First-principles data

binary-encounter-Bethe (BEB) theory on G0W0 levels//ωB97X-D3(BJ) run on gaseous Sn(OMe)2, name: dimethoxotin (remark: not checked against measurements) finished: electron energy at the ionization cross section maximum = 75 eV
binary-encounter-Bethe (BEB) theory on G0W0 levels//ωB97X-D3(BJ) run on gaseous SOF3, name: trifluorooxosulfur (remark: not checked against measurements) finished: electron energy at the ionization cross section maximum = 112 eV
binary-encounter-Bethe (BEB) theory on G0W0 levels//ωB97X-D3(BJ) run on gaseous Li(dmae), name: (2-dimethylaminoethoxo)lithium (remark: not checked against measurements) finished: electron energy at the ionization cross section maximum = 74 eV
binary-encounter-Bethe (BEB) theory on G0W0 levels//ωB97X-D3(BJ) run on gaseous InMe(OSiH3), name: methyl(siloxo)indium (remark: not checked against measurements) finished: electron energy at the ionization cross section maximum = 73 eV
binary-encounter-Bethe (BEB) theory on G0W0 levels//ωB97X-D3(BJ) run on gaseous InMe(OMe)2, name: dimethoxo(methyl)indium (remark: not checked against measurements) finished: electron energy at the ionization cross section maximum = 81 eV
binary-encounter-Bethe (BEB) theory on G0W0 levels//ωB97X-D3(BJ) run on gaseous NH3, name: ammonia (remark: not checked against measurements) finished: electron energy at the ionization cross section maximum = 80 eV
binary-encounter-Bethe (BEB) theory on G0W0 levels//ωB97X-D3(BJ) run on gaseous CClBr2, name: dibromochloromethyl radical (remark: not checked against measurements) finished: electron energy at the ionization cross section maximum = 65 eV
binary-encounter-Bethe (BEB) theory on G0W0 levels//ωB97X-D3(BJ) run on gaseous SiCpH2, name: (cyclopentadienyl)dihydridosilicon (remark: not checked against measurements) finished: electron energy at the ionization cross section maximum = 66 eV
binary-encounter-Bethe (BEB) theory on Hartree-Fock orbitals with an ωB97M-V threshold run on gaseous SbCl2(OSiMe3), name: dichloro(trimethylsiloxo)antimony (remark: not checked against measurements) finished: electron energy at the ionization cross section maximum = 72 eV
binary-encounter-Bethe (BEB) theory on G0W0 levels//ωB97X-D3(BJ) run on gaseous SeO2Cl2, name: dichlorodioxoselenium (remark: not checked against measurements) finished: electron energy at the ionization cross section maximum = 81 eV
binary-encounter-Bethe (BEB) theory on G0W0 levels//ωB97X-D3(BJ) run on gaseous AlMe2Ph, name: dimethyl(phenyl)aluminium (remark: not checked against measurements) finished: electron energy at the ionization cross section maximum = 68 eV
binary-encounter-Bethe (BEB) theory on G0W0 levels//ωB97X-D3(BJ) run on gaseous BBr2(SH), name: dibromo(sulfanyl)borane (remark: not checked against measurements) finished: electron energy at the ionization cross section maximum = 62 eV
binary-encounter-Bethe (BEB) theory on G0W0 levels//ωB97X-D3(BJ) run on gaseous GaMeF, name: fluoro(methyl)gallium (remark: not checked against measurements) finished: electron energy at the ionization cross section maximum = 86 eV
binary-encounter-Bethe (BEB) theory on G0W0 levels//ωB97X-D3(BJ) run on gaseous SiCl3(dmp), name: trichloro(3-dimethylaminopropyl)silane (remark: not checked against measurements) finished: electron energy at the ionization cross section maximum = 71 eV
binary-encounter-Bethe (BEB) theory on G0W0 levels//ωB97X-D3(BJ) run on gaseous Ge(OH)4, name: tetrahydroxygermane (remark: not checked against measurements) finished: electron energy at the ionization cross section maximum = 91 eV
binary-encounter-Bethe (BEB) theory on G0W0 levels//ωB97X-D3(BJ) run on gaseous AlH2(NiPr2), name: (diisopropylamido)dihydridoaluminium (remark: not checked against measurements) finished: electron energy at the ionization cross section maximum = 70 eV
binary-encounter-Bethe (BEB) theory on G0W0 levels//ωB97X-D3(BJ) run on gaseous InHI, name: hydridoiodoindium (remark: not checked against measurements) finished: electron energy at the ionization cross section maximum = 56 eV
binary-encounter-Bethe (BEB) theory on G0W0 levels//ωB97X-D3(BJ) run on gaseous Si(O)H2, name: dihydridooxosilicon (remark: not checked against measurements) finished: electron energy at the ionization cross section maximum = 74 eV
binary-encounter-Bethe (BEB) theory on Hartree-Fock orbitals with an ωB97M-V threshold run on gaseous CoI, name: cobalt monoiodide (remark: not checked against measurements) finished: electron energy at the ionization cross section maximum = 62 eV